Compound; Case; Theory; Remark; Result
amorphous InGaZnO4 (cooled at 270 K/ps); "In atom (with a share of the trapped electrons; neighbours O at 2.10, 2.24 and 2.25 Å; nearest metal Zn at 3.02 Å; 3.65 Å from the defect) at interstitial H (charge -1; as a hydroxyl; nearest metals Zn at 2.2 Å, Zn at 2.3 Å, In at 2.5 Å, In at 2.6 Å and In at 2.7 Å)"; HSE06 on r2SCAN geometries; "such values missed their lab check, which had only other elements; a learned potential made the glass; metals trap two of the electrons, and in HSE06 such forms are almost never as stable as charge +1; includes a lasting rearrangement of the glass"; "quadrupole coupling C_Q of ¹¹⁵In -373 MHz; field-gradient asymmetry η 0.13"
TeEt2 adsorbed on α-cristobalite SiO2(101) with 4.9 single silanols per nm²; molecular adsorption, coverage 0.61 nm⁻²; r2SCAN+rVV10; -; "deformation energy of the surface 0.11 eV; deformation energy of the adsorbate 0.03 eV; interaction energy of the deformed adsorbate and surface -0.87 eV; nonlocal dispersion term of the adsorption energy -0.33 eV"
cluster of 4 Bi atoms on the bare AlN(10-10) surface; prior to any reaction with the substrate; HSE06+D3(BJ)//r2SCAN+rVV10; the same calculation in r2SCAN+rVV10 missed its lab check; energy of the heaped or upright form less the flat-lying form 1.14 eV
a shorted capacitor of polar (Pca21) Hf0.5Zr0.5O2 (001) between Rh(001) electrodes; 8 cation planes thick, ordered alloy, fcc Rh strained to fit the film, abrupt single-domain model, polarization counted from cubic fluorite, planes counted from the interface that the polarization points away from; r2SCAN+rVV10; "not checked against measurements; the electrode is strained by up to 6.2%; an electrode reconstructed"; "mean cation Bader charge in cation plane 1 2.57 e; mean cation Bader charge in cation plane 2 2.67 e; mean cation Bader charge in cation plane 3 2.67 e; mean cation Bader charge in cation plane 4 2.67 e; mean cation Bader charge in cation plane 5 2.67 e; mean cation Bader charge in cation plane 6 2.67 e"
clean surface of amorphous HfO2; "etch step (*F)3(*O)2(*OH)HfF → the surface without it + HfF4(g) (HfF4 leaving; once the site has reacted with 4 HF), 1.19 nm² surface cell"; RPBE//r2SCAN+rVV10; "not checked against measurements; one patch of a glass that a learned potential made"; reaction energy (to the separated products) 1.19 eV
the Σ21 (4-21)[11-2] symmetric tilt grain boundary in fcc Ir; -; DFT-PBEsol; not checked against measurements; work of separation 4.92 J/m²
the reaction HCOOH* → COOH* + H* on Mo(110) precovered with 7.1 F per nm²; 1.12 nm² cell; r2SCAN+rVV10//rev-vdW-DF2; "not checked against measurements; the layer rearranges into a higher form than its reference, and a lower one may exist"; reaction energy (each species adsorbed separately) -0.08 eV
SiH2 on hydroxylated anatase TiO2(001) with 4.7 terminal OH per nm²; molecular adsorption, coverage 0.78 nm⁻²; rev-vdW-DF2//r2SCAN+rVV10; "not checked against measurements; the gap nearly closes, so it's sensitive to the cell and method; the real surface's reconstruction is left out; a bond of the surface opens"; adsorption energy (negative if bound) -4.02 eV
planar-constrained hexagonal h-GaN with 16.7% of the cations replaced by Gd; Ga40Gd8N48 SQS supercell, one configuration, coherent with wurtzite (0001) at +1% biaxial strain; DFT-PBEsol; not checked against measurements; "lattice constant a 3.326 Å; lattice constant c 5.062 Å"
amorphous ZrO2 between TiN(001) electrodes with 5.2 more O per nm²; "O atom (bonded to 3 Zr at 2.02 to 2.16 Å; 3.9 Å into the amorphous ZrO2 from the electrode's outer plane) in a stack"; PBEsol ΔSCF on r2SCAN geometries; "atoms' shifts narrowly missed their lab check; one small model of the interface; the oxide's binding energies are probably too high"; core-level O 1s binding energy (from the Fermi level, calibrated to one measured line) 530.06 eV
polar orthorhombic (Pca21) Hf0.5Zr0.5O2 with Gd on 6.25% of the cation sites and compensating vacancies on 1.56% of the O sites; (111) film at 0% biaxial strain, one quasi-random Hf15Zr15Gd2O63 cell, uniform polarization reversal through the tetragonal structure; r2SCAN+rVV10; 4f levels left out; "volume per cation site (at the transition state) 33.89 Å³; theoretical band gap (at the transition state) 4.13 eV"
single Ru atom adsorbed on Ru(0001); -; r2SCAN+rVV10; functionals disagree on its spin; "distance to the nearest Ru atom (at its lowest site) 2.38 Å; height above the clean surface's outermost atom (at its lowest site) 1.74 Å; Bader charge (at its lowest site) -0.03 e; magnitude of its Hirshfeld spin moment (at its lowest site) 1.16 μB; energy in the hcp hollow less that in the fcc hollow -0.401 eV"